Calculated properties

| Crystal | Case | Method | Remark | Log10 of the net rate per site in s⁻¹, ignoring competing reactions (150 °C) | Log10 of the net rate per site in s⁻¹, ignoring competing reactions (250 °C) | Log10 of the net rate per site in s⁻¹, ignoring competing reactions (350 °C) | Log10 of the net rate per site in s⁻¹, ignoring competing reactions (450 °C) |
|---|---|---|---|---|---|---|---|
| a-HfO2 slab with 6.7 surface OH per nm² | reaction O-H* + CoCp2 → O-Co(C5H5)* + CpH (CoCp2 = bis(cyclopentadienyl)cobalt), cell footprint 1.19 nm², gas pressure set to 10 Pa | transition-state theory on r2SCAN+rVV10 | this method missed its lab check on sticking probabilities; a spin crossing wasn't calculated; its electronic state is in doubt; one patch of a glass that a learned potential made | -5.4 | -4.5 | -3.9 | -3.4 |